First-principles data

1. InNb5 [No. 123], (110) surface plane, 7.2 Å film: r2SCAN+rVV10 DOS near EF (about ±0.2 eV) 1.323 states/eV per atom
2. Y3CoTe [P21/m], (110) surface, 3.5 Å film: r2SCAN DOS near EF (about ±0.2 eV) 0.915 states/eV per atom